amorphous InGaZnO4 of low density (5.53 g/cm³), In atom (with a share of the trapped electrons; neighbours O at 2.08, 2.27 and 2.52 Å; nearest metal Ga at 2.68 Å; 3.38 Å from the defect) at an O vacancy holding one H (charge -1; as H on metal; the missing O was bonded to 2 In, 1 Ga and 1 Zn; nearest metals Zn at 1.9 Å, Ga at 2.0 Å, In at 2.6 Å, In at 2.8 Å and Ga at 3.2 Å) / r²SCAN (remark: not checked against measurements; a learned potential made the glass; metals trap two of the electrons, and in HSE06 such forms are almost never as stable as charge +1; without the cell's charged background, about 0.2 eV higher per unit of positive charge; with the core hole its sign may differ) / In 1s binding energy shift in the initial-state approximation, relative to the In mean in the pristine film 0.22 eV / initial-state In 1s core-level binding energy shift relative to the same atom in the defect-free structure 0.17 eV